Simulation summary

Formula & Space group & Method & Remark & Mixing energy relative to SnO2 and SnS2 in the Pbcn structure [meV/atom] \\
\hline
SnSO & #33 & DFT (PBE) & doubtful: the cell and its end members may not have kept one structure & 182.6 \\